{"formula": "Al7As3P2Sb2", "sg": "No. 160", "case": "(10-10) plane strained biaxially by -1.5%", "xc": "DFT-HSE06", "computed smallest direct gap [eV]": 1.182, "strain-induced change in total energy [meV atom⁻¹]": 5.090, "mean in-plane stress (negative in compression) [GPa]": -2.304}
{"formula": "CdMg2Se4Zn", "sg": "No. 156", "xc": "DFT-r2SCAN", "remark": "without LO-TO splitting", "highest optical phonon frequency at Γ [cm^-1]": 321}
{"formula": "AlInS3Se3Zn3", "sg": "No. 1", "xc": "DFT-PBEsol", "harmonic mean of the directional hole effective masses [mₑ]": 0.640, "arithmetic mean of the Voigt and Reuss shear moduli [GPa]": 23.60, "aggregate Young's modulus Y (VRH) [GPa]": 60.33, "highest Gamma-point phonon wavenumber of the calculated cell [cm^-1]": 426.4, "formation energy referenced to the R3 phases of Zn3InAlSe6 and Zn3InAlS6 [meV atom⁻¹]": 2.829, "polycrystalline Poisson's ratio ν (Hill average)": 0.278}
{"formula": "Ga3In2P4Sb", "sg": "No. 160", "case": "+1.6% biaxial strain parallel to (0001), zero out-of-plane strain", "xc": "DFT-r2SCAN", "lowest Γ-point phonon frequency excluding acoustic modes (imaginary reported as negative) [cm^-1]": 40.17}